First-principles data

crystal & space group & case & functional & remark & result \\
\hline
Si & - & point defect K$_{\mathrm{Si}}$ & hybrid DFT (HSE06) & - & distance from the K atom to its nearest neighbour, Si (charge +1) 2.98 Å; displacement of the K atom from the lattice site (charge +1) 0.75 Å; distance from the K atom to its nearest neighbour, Si (charge 0) 2.77 Å; displacement of the K atom from the lattice site (charge 0) 1.27 Å; distance from the K atom to its nearest neighbour, Si (charge -1) 2.77 Å; displacement of the K atom from the lattice site (charge -1) 1.29 Å \\
amorphous SiO$_{2}$ surface with an OH density of 4.1 nm⁻² & - & HfCl4 adsorbed on a full inhibitor layer of bis(dimethylamino)dimethylsilane (bound by SiMe2(NMe2)2 + H* → SiC4H12N* + C2H7N; 2.1 per nm²), less one molecule per cell,, lateral cell area 1.45 nm², under 10 Pa of gas & transition-state theory on r2SCAN+rVV10 & not checked against measurements; one patch of a glass that a learned potential made; the reference layer relaxed to a lower form; the slab has a lower form; with estimated vibrations & log10 of the equilibrium fractional coverage by the intact molecule, ignoring reactions (250 °C) -2.6 \\
peroxide defect formed by hole self-trapping (charge state +2) in low-density a-InGaZnO$_{4}$ (5.24 g/cm³) & - & on atoms within a few Å of an O site at the top of the valence band, originally bonded to Ga at 1.88 Å, Zn at 1.94 Å, In at 2.01 Å, Fermi level at the conduction band minimum, against the perfect film & HISS & a learned potential made the glass; not checked against measurements, and a related check on crystals missed; one site in one model & formation energy (charge +2) 4.63 eV \\
amorphous In-Ga-Zn oxide (In:Ga:Zn = 4:2:3) & - & H atom (of a hydroxyl; nearest O at 0.977 and 2.10 Å; its O has In at 2.17 Å (which has 5 O), In at 2.32 Å (6 O), In at 2.43 Å (5 O)) at an O vacancy holding two H (charge +2; as one H on metal and a hydroxyl; the missing O was bonded to 3 In; nearest metals In at 2.1 Å, In at 2.5 Å, Zn at 2.8 Å, In at 2.9 Å and Zn at 3.4 Å) & DFT (r2SCAN) & such values missed their lab check, which had only other elements; a learned potential made the glass & quadrupole coupling C_Q of ²H 0.263 MHz; field-gradient asymmetry η 0.03 \\
surface reaction CH$_{2}$C(C)CC(CH)CH$_{2}$_ads → CH$_{2}$C(C)CC(CH)CH_ads + H_ads on single-crystal Ru(10$\bar{1}$5) & - & - & optB88-vdW//rev-vdW-DF2 & the same calculation in rev-vdW-DF2 missed its lab check & activation barrier from the adsorbed reactant 1.14 eV \\
C interstitial at the asymmetric Σ23 (5 $\bar{1}$4 3)/($\bar{5}$ $\bar{1}$3 6) grain boundary in bcc Mo (40.5° misorientation) & - & site 69 of 82, sorted from most to least stable with an ML potential, 0.66 solute atoms nm⁻² & r2SCAN + Landauer transport & this method missed its lab check on pure metals' clean boundaries & specific resistance added to the clean boundary's 0.033 fΩ m²; specific resistance 0.961 fΩ m²; mean electron reflection probability (incident from the (5 -14 3) grain) 54.3 %; mean electron reflection probability (incident from the (-5 -13 6) grain) 53.6 %; Landauer conductance per area 0.5612 ×10¹⁵ S/m² \\
CdS & P63mc & Br on S's site at the I2 stacking fault on (0001), charge +1 & PBEsol on r2SCAN geometries & not checked against measurements & segregation energy (on the site nearest the fault plane, negative if bound, from the side of the polar fault on which the guest's energy is lower) 0.026 eV; segregation energy (on the lowest site near the fault, negative if bound, from the side of the polar fault on which the guest's energy is lower) 0.004 eV \\
2H-MoSe2 (P63/mmc) with V on 12.5% of the Mo sites (2.0×10²¹ cm⁻³) & - & bulk layered crystal, periodic array of neutral dopants, at the undoped r2SCAN+rVV10 lattice, no spin-orbit coupling & HSE06 on r2SCAN+rVV10 geometries & not checked against measurements; its carriers are neither clearly free nor bound; the valence band edge is ill-defined & mean energy of the majority-spin V d level in the conduction band (above the valence band edge) 1.75 eV; bottom of the majority-spin V d level in the conduction band (above the valence band edge) 1.45 eV; top of the majority-spin V d level in the conduction band (above the valence band edge) 2.24 eV; filling of the majority-spin V d level in the conduction band 0.0 %; share on V of the majority-spin V d level in the conduction band 39 % \\
amorphous Al$_{2}$O$_{3}$ surface with an OH density of 7.2 nm⁻² & - & WCl5 adsorbed on a full inhibitor layer of acetic acid (bound by AcOH + OH* → C2H3O2* + H2O; 5.4 per nm²), less one molecule per cell,, 1.11 nm² of surface per supercell & r2SCAN+rVV10 & one patch of a glass that a learned potential made; the reference layer relaxed to a lower form; the slab has a lower form & shortest distance from the molecule's W to an inhibitor's O 2.10 Å; height of the precursor's W above the undisturbed layer's top heavy atom 0.2 Å; net Bader charge of the adsorbed molecule -0.13 e \\
freestanding HfO$_{2}$ membrane with (101) faces and 8 cation layers, derived from the polar oIII polymorph (Pca2_1) & - & polar axis c, in-plane lattice relaxed, with areas as cut, with 1 × (OH⁻ added on the positive face and H⁺ added on the negative face) per 36 Å² cell & r2SCAN+rVV10 & not checked against measurements; sensitive to the arrangement of H; the k-mesh can miss a band edge & ionisation energy (polarization's positive face) 6.23 eV; ionisation energy (polarization's negative face) 6.22 eV; electron affinity (polarization's positive face) 1.70 eV; electron affinity (polarization's negative face) 1.69 eV; calculated band gap (counting any surface states) 4.53 eV \\